{"formula": "Cu2RhTeO6", "sg": "P-1", "xc": "r2SCAN meta-GGA", "bulk modulus [GPa]": 112}
{"formula": "orthorhombic Y4GeCSb", "sg": "Cmcm, #63", "xc": "r2SCAN meta-GGA", "resistivity times mean free path along worst axis [×10⁻¹⁶ Ω m²]": 32.1}
{"formula": "cubic double perovskite CrAgCs2Br6", "xc": "r²SCAN+U+rVV10", "mean electron effective mass [electron masses]": 0.74}
{"formula": "TiCrAl6", "sg": "P4/mmm", "xc": "r2SCAN meta-GGA", "magnetisation [T]": 0.32, "spin polarisation at Fermi level [%]": 5}
{"formula": "tetragonal AgCoSc2C", "sg": "P4/mmm, #123", "xc": "r2SCAN meta-GGA", "mean Bader basin volume (Sc) [Å³]": 10.8, "mean Bader basin volume (Co) [Å³]": 15.8, "mean Bader basin volume (Ag) [Å³]": 26.4, "mean Bader basin volume (C) [Å³]": 13.1}
{"formula": "CoIrSe6", "sg": "P-1", "xc": "r2SCAN meta-GGA", "interband ε2 (3 eV)": 19, "interband ε2 (5 eV)": 7.2}
{"formula": "MgAu2In", "sg": "Pm", "xc": "r2SCAN meta-GGA", "interband ε2 (3 eV)": 7.2, "interband ε2 (5 eV)": 3.6}
{"formula": "NbPt9Zn2", "sg": "P4/mmm", "xc": "r2SCAN meta-GGA", "permittivity at 633 nm (ε1)": 5.2, "permittivity at 633 nm (ε2)": 45}
{"formula": "Rb2KCdH5", "sg": "I4/mcm", "xc": "r2SCAN meta-GGA", "mean Bader basin volume (Rb) [Å³]": 28.8, "mean Bader basin volume (K) [Å³]": 25.1, "mean Bader basin volume (Cd) [Å³]": 25.3, "mean Bader basin volume (H) [Å³]": 15.7}
{"formula": "tetragonal SrBa2Te2", "sg": "P4/mbm, #127", "xc": "r²SCAN+rVV10", "sunlight absorbed by an opaque piece [%]": 74, "daylight through a 10 nm film [%]": 72, "width of hyperbolic range [eV]": 0.00, "mean interband ε2 from 800 to 2500 nm": 10}
{"formula": "rhombohedral Cr3Mn3Se8", "sg": "R-3m, #166", "xc": "r2SCAN meta-GGA", "states at the Fermi level [per eV per atom]": 0.18}
{"formula": "trigonal NiRbIO6", "sg": "P312, #149", "xc": "r2SCAN meta-GGA", "electron density of states mass [m_e]": 7.5, "effective density of conduction states at 300 K [per cm³]": 5.1e+20, "distance to the next conduction band [eV]": 0.31, "hole mass [m_e]": 7.1, "hole density of states mass [m_e]": 10, "effective density of valence states at 300 K [per cm³]": 8.1e+20}
{"formula": "La5CoBi2", "sg": "Pbam", "xc": "r²SCAN+rVV10", "field gradient Vzz (Co) [×10²¹ V/m²]": 15.3, "field gradient's asymmetry (Co)": 0.25, "quadrupole coupling size (Co) [MHz]": 155, "highest NQR line (Co) [MHz]": 33.1, "field gradient Vzz (Bi) [×10²¹ V/m²]": 9.31, "field gradient's asymmetry (Bi)": 0.65}
{"formula": "trigonal ThKRbCl6", "sg": "P-31c, #163", "xc": "r²SCAN+rVV10 shifted to the HSE06 gap", "refractive index at 589 nm (across c)": 1.61, "refractive index at 589 nm (along c)": 1.59}
{"formula": "monoclinic PbCl4", "sg": "C2/c, #15", "xc": "r²SCAN+rVV10", "mean Bader basin volume (Pb) [Å³]": 21.0, "mean Bader basin volume (Cl) [Å³]": 31.6}
{"formula": "monoclinic HgCuBaF6", "sg": "C2, #5", "xc": "r²SCAN+U", "energy above hull [meV/atom]": 62, "density [g/cm³]": 5.63, "formation energy with spin-orbit coupling [eV/atom]": -2.522}
{"formula": "monoclinic Sc6As3PS2", "sg": "C2/m, #12", "xc": "r2SCAN meta-GGA", "states at the Fermi level [per eV per atom]": 0.29}
{"formula": "MnInO3", "sg": "P63/mmc", "xc": "r2SCAN meta-GGA", "Curie Weiss temperature [K]": -337}
{"formula": "tetragonal NbHf2B2", "sg": "P4/mbm, #127", "xc": "r2SCAN meta-GGA", "remark": "metallic, and in good metals electrons carry most of the heat", "bulk over shear modulus": 1.55, "longitudinal sound speed [km/s]": 5.60, "transverse sound speed [km/s]": 3.29, "mean sound speed [km/s]": 3.65, "Debye temperature [K]": 452, "minimum lattice thermal conductivity [W/(m K)]": 1.2}
{"formula": "monoclinic YSbSe3", "sg": "P2_1/m, #11", "case": "recoil-free γ-ray resonance absorption by antimony-121", "xc": "r²SCAN+rVV10", "isomer shift against InSb (Sb) [mm/s]": -6.71, "quadrupole coupling (Sb) [mm/s]": 4.30, "field gradient Vzz (Sb) [×10²¹ V/m²]": -9.81, "field gradient's asymmetry (Sb)": 0.00}
{"formula": "triclinic C18H26CuN4O8S2", "sg": "P-1, #2", "xc": "HSE06 hybrid DFT", "sizes of the largest moments within atomic spheres (Cu) [μB]": 0.73}
{"formula": "monoclinic MoLaBO6", "sg": "P2_1, #4", "xc": "r2SCAN meta-GGA", "hole mass (along b) [m_e]": 1.9, "hole mass (at 2° from a) [m_e]": 10}
{"formula": "low-temperature Ag7PS6 argyrodite", "xc": "r2SCAN meta-GGA", "electron density of states mass [m_e]": 0.23, "effective density of conduction states at 300 K [per cm³]": 2.8e+18, "distance to the next conduction band [eV]": 0.56, "hole mass [m_e]": 4.9, "hole density of states mass [m_e]": 9.4, "effective density of valence states at 300 K [per cm³]": 7.3e+20}
{"formula": "tetragonal CoLa2BaS5", "sg": "I4/mcm, #140", "xc": "r2SCAN meta-GGA", "formation energy [eV per atom]": -2.1}